Calculated properties

- clean Si(100)-p(2×2) surface with asymmetric dimers, Si atom (in I2Si; bonded to 2 I, and to Si of the surface) of reacted SiI4 (split into I2Si (on Si) and 2 × I (on Si)), θ = 0.85 nm⁻²: PBEsol ΔSCF on r²SCAN+rVV10 geometries (remark: its lab check passed, but had no case like this; other products may be lower) core-level Si 2p3/2 binding energy (from the vacuum level of the adsorbate-free surface, calibrated to one measured line) 105.73 eV, core-level Si 2p3/2 binding-energy shift (relative to the substrate's own line) 1.39 eV